wet-etch step in which aqueous H2O2 breaks the Y-O bond of the Y2O3 cluster model YCl2(H2O)-OY(OH)2(H2O) while keeping its own O-O bond, 3 added explicit waters, c(etchant) = 1 mol/L, via initial addition of the new group to the metal | r2SCAN-D4/SMD//B3LYP-D4 (remark: this method missed its lab check; the metal has fewer neighbors than in many solids, so may react far more easily than its film; the metal may hold too few waters; ωB97M-V's barriers on metals are below measured ones; forms with a further bridge, which can be much lower, were left out) | activation free energy at 25 °C (largest rise from the reactants or any earlier minimum): 33.9 kJ/mol | common logarithm of the transition-state theory (TST) rate per bond per second in 1 molar etchant at 25 °C: 6.9
aqueous reaction in which water splits the Si-O bond of the Sn-silicate cluster SiF3-OSn(OH)3, 3 additional explicit water molecules, pure water, associative mechanism | ωB97M-V/SMD//B3LYP-D4 (remark: this method missed its lab check; the metal has fewer neighbors than in many solids, so may react far more easily than its film; the metal may hold too few waters; forms with a further bridge, which can be much lower, were left out) | activation free energy at 25 °C (largest rise from the reactants or any earlier minimum): 40.1 kJ/mol | base-10 logarithm of the per-bond Eyring rate (s⁻¹) in neat water at 25 °C: 5.8
Si-Si bond cleavage in SiH(SiH3)2-SiH3 (a cluster model of silicon) by HF in aqueous solution, no extra explicit waters, [etchant] = 1 mol/L, direct path with no adduct formed | PBE0-D3(BJ)/SMD//B3LYP-D4 (remark: this method missed its lab check) | activation free energy at 25 °C (largest rise from the reactants or any earlier minimum): 190.3 kJ/mol | common logarithm of the transition-state theory (TST) rate per bond per second in 1 molar etchant at 25 °C: -20.5
hydrolytic cleavage of the germanium–silicon bond of the SiGe model compound Ge(OH)3-SiH3 facilitated by aqueous H3PO4, plus 3 explicit H2O, etchant conc. 1 M, proceeding associatively on a path other than the lowest found | PBE0-D3(BJ)/SMD//B3LYP-D4 (remark: this method missed its lab check; ωB97M-V's barriers for Ge and SiGe are far above those from measured etch rates) | activation free energy at 25 °C (largest rise from the reactants or any earlier minimum): 168.9 kJ/mol
aqueous oxidation of the Si-Sb bond of SiH2(OH)-SbH2 (a cluster model of antimony-doped silicon) by H2O2 with NH3, 3 additional explicit waters, 1 M preassociated etchant, alternative (not the lowest) path, multistep oxidation | ωB97M-V/C-PCM//B3LYP-D4 (remark: this method missed its lab check) | activation free energy at 25 °C (largest rise from the reactants or any earlier minimum): 58.6 kJ/mol
gallium silicate model compound Si(OH)3-OGa(OH)2(H2O) undergoing Si–O cleavage by HF combined with H3O⁺ in aqueous medium, 3 additional explicit water molecules, 1 M preassociated etchant, associative pathway | PBE0-D3(BJ)/SMD//B3LYP-D4 (remark: this method missed its lab check; the metal has fewer neighbors than in many solids, so may react far more easily than its film; the metal may hold too few waters; forms with a further bridge, which can be much lower, were left out) | activation free energy at 25 °C (largest rise from the reactants or any earlier minimum): 50.9 kJ/mol | log10(k_Eyring/s⁻¹) per bond at 25 °C with 1 mol/L pre-associated etchant: 3.9
water-induced Sc–O bond scission in aqueous Sc(OH)F(H2O)-OSc(OH)2(H2O) (a molecular model of Sc2O3), extra explicit H2O: 3, medium: pure water, reaction: hydrolysis | ωB97M-V/SMD//B3LYP-D4 (remark: this method missed its lab check; the metal has fewer neighbors than in many solids, so may react far more easily than its film; the metal may hold too few waters; ωB97M-V's barriers on metals are below measured ones; forms with a further bridge, which can be much lower, were left out) | activation free energy at 25 °C (largest rise from the reactants or any earlier minimum): 43.8 kJ/mol | base-10 logarithm of the per-bond Eyring rate (s⁻¹) in neat water at 25 °C: 5.1
Al-P bond breaking by HBr(aq) in AlP modeled as an Al(OH)2(H2O)-PH2 cluster, explicit solvation by 3 extra waters, 1 molar etchant in preassociated form, bond from metal to entering group formed first | LC-ωPBE-D3(BJ)/SMD//B3LYP-D4 (remark: this method missed its lab check; the metal has fewer neighbors than in many solids, so may react far more easily than its film; the metal may hold too few waters; ωB97M-V's barriers on metals are below measured ones) | activation free energy at 25 °C (largest rise from the reactants or any earlier minimum): 37.2 kJ/mol | log10(k_Eyring/s⁻¹) per bond at 25 °C with 1 mol/L pre-associated etchant: 6.3
splitting of the germanium model compound GeH(GeH3)2-GeH3 at the Ge-Ge bond by the NH2O⁻ anion in water, explicit solvation by 3 extra waters, 1 molar etchant, direct channel, not via an adduct | r2SCAN-D4/SMD//B3LYP-D4 (remark: this method missed its lab check; ωB97M-V's barriers for Ge and SiGe are far above those from measured etch rates) | activation free energy at 25 °C (largest rise from the reactants or any earlier minimum): 118.2 kJ/mol | common logarithm of the transition-state theory (TST) rate per bond per second in 1 molar etchant at 25 °C: -7.9
acidic hydrolysis of GeH3-H with H3O⁺ in aqueous solution (Ge–H bond scission), explicit solvation by 3 extra waters, 1 molar etchant, direct channel, not via an adduct | DLPNO-CCSD(T)/CBS//B3LYP-D4 plus ωB97M-V/SMD solvation (remark: this method missed its lab check; ωB97M-V's barriers for Ge and SiGe are far above those from measured etch rates) | activation free energy at 25 °C (largest rise from the reactants or any earlier minimum): 154.8 kJ/mol | common logarithm of the transition-state theory (TST) rate per bond per second in 1 molar etchant at 25 °C: -14.3
SiH3-SnH3 + H2O2 reaction in water (Si–Sn bond oxidation, cluster model of SiGeSn), 3 further explicit waters, etchant at 1 mol/L, a second alternative to the lowest path found, multistep oxidation | DLPNO-CCSD(T)/CBS//B3LYP-D4 plus ωB97M-V/SMD solvation (remark: this method missed its lab check) | activation free energy at 25 °C (largest rise from the reactants or any earlier minimum): 128.8 kJ/mol
the aqueous cleavage of the Si-As bond of SiH2(OH)-AsH2 (a cluster model of arsenic-doped silicon) by OH⁻ with N(CH3)4⁺, 3 further explicit waters, etchant at 1 mol/L, its parts already together, associative path | ωB97M-V/C-PCM//B3LYP-D4 (remark: this method missed its lab check) | activation free energy at 25 °C (largest rise from the reactants or any earlier minimum): 53.1 kJ/mol | log10(k_Eyring/s⁻¹) per bond at 25 °C with 1 mol/L pre-associated etchant: 3.5
aqueous cleavage of the Si-C bond of SiF3-CH=CH2 (a cluster model of a low-k film, as made or after a plasma) by water, extra explicit H2O: 3, medium: pure water, path: associative, not the lowest found | PBE0-D3(BJ)/SMD//B3LYP-D4 (remark: this method missed its lab check) | activation free energy at 25 °C (largest rise from the reactants or any earlier minimum): 114.2 kJ/mol
aqueous etch step in which acetic acid breaks the Sn-O bond of the SnO2 model cluster Sn(OH)3-OSn(OH)3, 3 added explicit waters, c(etchant) = 1 mol/L, via initial addition of the new group to the metal | LC-ωPBE-D3(BJ)/SMD//B3LYP-D4 (remark: this method missed its lab check; the metal has fewer neighbors than in many solids, so may react far more easily than its film; the metal may hold too few waters; ωB97M-V's barriers on metals are below measured ones; forms with a further bridge, which can be much lower, were left out) | largest free energy barrier at 25 °C measured from the reactants or any preceding on- or off-pathway minimum: 45.6 kJ/mol | common logarithm of the transition-state theory (TST) rate per bond per second in 1 molar etchant at 25 °C: 4.8
Si-O bond-breaking step in the wet etch of Si(CH3)2(OH)-OSiH3 (low-k organosilicate glass cluster model) by aqueous HF with HCl, extra explicit H2O: 3, etchant: 1 mol/L, preassociated, mechanism: associative, path: alternative to lowest found | r2SCAN-D4/SMD//B3LYP-D4 (remark: this method missed its lab check) | activation free energy at 25 °C (largest rise from the reactants or any earlier minimum): 65.8 kJ/mol
water-induced Zr–O bond scission in aqueous Zr(OH)3-OZr(OH)3 (a molecular model of ZrO2), no additional explicit H2O molecules, 1 mol/L etchant, hydrolytic route | LC-ωPBE-D3(BJ)/SMD//B3LYP-D4 (remark: this method missed its lab check; the metal has fewer neighbors than in many solids, so may react far more easily than its film; the metal may hold too few waters; ωB97M-V's barriers on metals are below measured ones; forms with a further bridge, which can be much lower, were left out) | activation free energy at 25 °C (largest rise from the reactants or any earlier minimum): 54.4 kJ/mol | base-10 logarithm of the per-bond Eyring rate (s⁻¹) in neat water at 25 °C: 3.3